Q: What does r²SCAN+rVV10 with HSE06 band edges give for a Co₂FeAl(110)/BeS(110) Schottky contact (remark: this method failed a lab check: a barrier's change between two metals on one substrate)?
A: The φBn is 1.50 eV and the φBp is 2.58 eV.